DFT results

When MoO(OH) in Pmn21 is calculated with HSE06, on the structure from r2SCAN+U, the high-frequency dielectric constant is 5.04. We ran r2SCANh on monoclinic GeNb2O6 in Cc and found that its magnetic moment is 0.00 μ_B/atom. When cubic AuLiSb in F-43m is calculated with r2SCAN meta-GGA, the ρph(300 K) along the best-conducting direction (r2SCAN) is 44.32 μΩ-cm. When orthorhombic NiLaCaN2 in Pnma is calculated with r2SCAN meta-GGA, the calculated electronic band gap is 0.00 eV. We ran r2SCAN+U on Cr5O12 in R-3 and found that its magnetic moment is 0.00 μ_B/atom. When tetragonal scheelite BiVO4 in I41/a is calculated with r2SCAN meta-GGA, the ε∞ (r2SCAN) is 6.49. We ran r2SCAN meta-GGA on rhombohedral Ta2TiCa2N5 in R3m and found that its lowest principal plasma energy is 1.41 eV, its second-highest principal plasma energy divided by the highest is 1, its solar absorptance of a flat surface is 46 %, its visible light transmittance of a film 200 nm thick is 1 %, its plasmonic FOM (−Re ε/Im ε) at 555 nm is 0.42 and its power reflection coefficient at 555 nm is 41 %. We ran r2SCAN meta-GGA on orthorhombic AuCs3Si4 in Pmmn and found that its crystal density is 4.14 g/cm³, its decomposition energy ΔEd (compound minus competing phases) is -33 meV per atom and its cohesive energy is 3.25 eV per atom. When Sc3GaZr3O12 in R3 is calculated with r2SCAN meta-GGA, the shear modulus of elasticity is 87 GPa and the Young's modulus is 230 GPa. We ran r2SCAN meta-GGA on hexagonal WTaN2 in P-6m2 and found that its formation enthalpy is -0.72 eV per atom. When rhombohedral Ta2KRb3Cs2O8 in R3 is calculated with r2SCAN meta-GGA, the formation enthalpy is -2.40 eV per atom. When NaAg3Si2O6 in Pca21 is calculated with r2SCAN+rVV10, the V/N is 13.3 Å³/atom. When W2N3 in P63/mmc is calculated with r2SCAN, from the optical spectrum, the free-carrier plasma energy is 3.79 eV. When orthorhombic Lu3GeSe2 in Immm is calculated with r2SCAN meta-GGA, the ρph(300 K) along the best-conducting direction (r2SCAN) is 16.72 μΩ-cm, the resistivity anisotropy ρ_max/ρ_min (r2SCAN) is 1.20, the ρph(77 K) from Ziman's formula with r2SCAN is 3.33 μΩ-cm, the temperature coefficient of resistivity (TCR) due to electron-phonon scattering at 300 K, calculated with r2SCAN is 0.353 % per K, the τ_Drude(300 K) is 14.1 fs and the plasma energy ħω_p (r2SCAN) is 4.32 eV. We ran r2SCAN meta-GGA on the (111) surface of Mg3N2 in Ia-3 and found that its specific surface energy is 1.24 J m⁻². When HfOS in P213 is calculated with r2SCAN+rVV10, the shear modulus of elasticity is 66 GPa and the Young's modulus is 173 GPa. We ran r2SCAN meta-GGA on orthorhombic Co3TaSc2 in Cmmm and found that its magnetic moment is 0.36 μ_B/atom. When B22P3S4 in P-3m1 is calculated with r2SCAN meta-GGA, the formation enthalpy is -0.28 eV per atom. We ran Meep, on r2SCAN+rVV10 on hexagonal Ir2Ru in P63/mmc and found that its wire-grid polarizer extinction ratio at 365 nm is 35.4 dB and its transmittance of the wire-grid polariser at a wavelength of 365 nm is 74 %. When cubic FeMnTiSi in F-43m is calculated with r2SCAN meta-GGA, the V/N is 11.5 Å³/atom. When Ti2CN in P4/mmm is calculated with r2SCAN meta-GGA, the formation enthalpy is -1.50 eV per atom. We ran HSE06 hybrid DFT on orthorhombic TiMgSb2O8 in Immm (temperature: 300, grain: 20) and found that its c-axis lattice thermal conductivity at 300 K from the Boltzmann transport equation with HSE06 is 26.63 W m⁻¹ K⁻¹. We ran Boltzmann equation in r2SCAN on 2H-SiC and found that its off-diagonal share of κ_lat at 300 K with the r2SCAN meta-GGA is 0.00 %, its max-to-min anisotropy ratio of the phonon thermal conductivity at 300 K from r²SCAN BTE calculations is 1.17, its κ_lat along the lowest-conductivity axis (T = 300 K, BTE, r²SCAN) is 428.99 W m⁻¹ K⁻¹, its mean relative phonon linewidth at 300 K (r2SCAN) is 0.1 % and its lattice thermal conductivity (κxx + κyy + κzz)/3 at 300 K (r2SCAN, BTE) is 477.40 W m⁻¹ K⁻¹. Measurements on SiC (4H, P63mc) find a thermal conductivity of 4.9 W/(cm K), or 490 W/(m K) (298 K, high purity). We ran r2SCAN+U on hexagonal Mo3HfAlO8 in P63mc and found that its magnetic moment is 0.00 μ_B/atom.